formula  case  method  remark  EB(Hf 4f7/2) − EB(substrate Hf 4f7/2) [eV]
bare monoclinic-phase HfO2 (-111) substrate  surface Hf atom (bonded to 6 O, and to C of the adsorbate; 1.1 Å below the adsorbate-free surface's top heavy atom) beside intact adsorbed CO, θ = 0.76 nm⁻²  HSE06 ΔSCF on r²SCAN+rVV10 geometries  its lab check passed, but had no case like this; less sure for a transition metal in a compound  0.29